DFT results

Compound & System & Functional & Remark & Surface-normal component of the infrared intensity per cell [km/mol] \\
\hline
α-cristobalite SiO2(101) surface with 4.9 single silanol groups per nm² & band of the bend of OH bonded to Si (mixed with the Si-O stretch of OH bonded to Si; bend of CH bonded to two C and Hf; one mode per cell) at the reacting site after the step O-H* + HfCp2Me2 → O-Hf(C5H5)2Me* + CH4, A_cell = 1.6 nm² & rev-vdW-DF2 & not checked against measurements; the product may have lower forms & 130 \\